First-principles data

Calculations on a Ga atom (with a share of the trapped electrons; neighbours O at 1.86, 1.87 and 1.96 Å; nearest metal Zn at 2.46 Å; 1.39 Å from the defect) at an O vacancy (charge 0; the missing O was bonded to 1 Ga and 3 Zn; nearest metals Ga at 1.4 Å, Zn at 1.7 Å, Zn at 1.8 Å, Zn at 2.5 Å and Zn at 3.5 Å) in amorphous In-Ga-Zn oxide (In:Ga:Zn = 1:3:6) with LAK ΔSCF on r2SCAN geometries (remark: not checked against measurements; a learned potential made the glass) yield a core-level Ga 2p binding-energy shift (relative to its element's mean in the defect-free film) of -0.78 eV.